Simulation summary

compound & symmetry & theory & remark & result \\
\hline
MgCd2SSe2 & Immm & OFR2 & - & reciprocal of the direction-averaged inverse hole effective mass 0.499 m₀ \\
AgLiCdSiSe2S2 & P1 & mBJ & doubtful & reciprocal of the direction-averaged inverse hole effective mass 1.260 m₀ \\
BaVAsO6 & P312 & r2SCAN & - & reciprocal of the direction-averaged inverse hole effective mass 2.061 m₀ \\
In3AlO6 & P-6m2 & r2SCAN & doubtful & reciprocal of the direction-averaged inverse hole effective mass 4.940 m₀ \\
HfTeSe4 & P2/m & r²SCAN+D3(BJ) & doubtful & reciprocal of the direction-averaged inverse hole effective mass 0.286 m₀ \\
Rb2CdZn2S4 & C2/m & r²SCAN+D4 & doubtful & reciprocal of the direction-averaged inverse hole effective mass 0.973 m₀ \\
MgTa2O6 & C2/m & r2SCAN & doubtful & reciprocal of the direction-averaged inverse hole effective mass 2.780 m₀ \\
Y2BiCu3O6 & C2/m & r2SCAN & - & reciprocal of the direction-averaged inverse hole effective mass 1.738 m₀; ΔH_mix relative to YCuO2 (R-3m) and BiCuO2 (R-3m) -9.712 meV atom⁻¹ \\